First-principles data

Calculations on an O vacancy with added S near the interface of amorphous Al2O3 on amorphous InGaZnO4 (0.7 Å into the amorphous InGaZnO4 from interface 2) with hybrid DFT (HSE06) (remark: one site in one model; the passivant doesn't stay bonded at the defect; its depth differs with its charge) yield an intrinsic atomic orbital (IAO) charge of the S atom (charge state +4) of 0.84 e.